DFT results

Ag2 Ga3 Mg2 Na1 S8 (1 0 1) surface (space group P2); DFT (r2SCAN); surface energy: 0.52 J/m2
YTi2O5F (space group Pnma); hybrid DFT (HSE06); energy of formation: -3.48 eV/atom